r²SCAN+rVV10, quasi-harmonic to first order predicts that ScPa in P-6m2 has a r²SCAN mean coefficient of linear thermal expansion (CLTE) between 300 and 1000 K of 9.6 ppm/°C, a constant-volume thermal pressure coefficient at 300 K from the r2SCAN functional of 1.91 MPa/K, a r2SCAN Grüneisen parameter γ at 300 K of 1.08 and a r2SCAN-calculated average linear thermal expansivity at T = 300 K of 8.8 ppm/°C.
r²SCAN+rVV10, quasi-harmonic to first order predicts that Mg2HgCdS4 in I-42m has a r²SCAN mean coefficient of linear thermal expansion (CLTE) between 300 and 1000 K of 4.8 ppm/°C, a constant-volume thermal pressure coefficient at 300 K from the r2SCAN functional of 0.71 MPa/K, a r2SCAN Grüneisen parameter γ at 300 K of 0.45 and a r2SCAN-calculated average linear thermal expansivity at T = 300 K of 3.9 ppm/°C.
r²SCAN+rVV10, quasi-harmonic to first order gives monoclinic niobium(IV) telluride in C2/m a r²SCAN mean coefficient of linear thermal expansion (CLTE) between 300 and 1000 K of 14.8 ppm/°C, a constant-volume thermal pressure coefficient at 300 K from the r2SCAN functional of 1.53 MPa/K, a r2SCAN Grüneisen parameter γ at 300 K of 1.02 and a r2SCAN-calculated average linear thermal expansivity at T = 300 K of 14.4 ppm/°C.
r²SCAN+rVV10, quasi-harmonic to first order gives AlCuTeSe in Cc a r²SCAN mean coefficient of linear thermal expansion (CLTE) between 300 and 1000 K of 8.9 ppm/°C, a constant-volume thermal pressure coefficient at 300 K from the r2SCAN functional of 1.62 MPa/K, a r2SCAN mean Grüneisen constant at 300 K including London dispersion of 1.015 and a r2SCAN-calculated average linear thermal expansivity at T = 300 K of 8.3 ppm/°C.
r²SCAN, quasi-harmonic to first order gives Hf4GeSi3 in P21/m a r²SCAN mean coefficient of linear thermal expansion (CLTE) between 300 and 1000 K of 8.6 ppm/°C, a r2SCAN Grüneisen parameter γ at 300 K of 1.67, an α_a (300 K, r2SCAN) of 6.5 ppm/°C, a r2SCAN lattice thermal expansion coefficient (1/b)(db/dT) at 300 K of 8.6 ppm/°C and a c-axis CTE at 300 K (r2SCAN) of 8.9 ppm/°C.